Computed values

Calculations on the (110) facet of Zn<sub>4</sub>AgBa<sub>5</sub> (P4/mmm) (d<sub>slab</sub> = 8.5 Å) with HISS yield an electronic density of states near the Fermi level (within about 0.2 eV) of 0.804 states/eV per atom.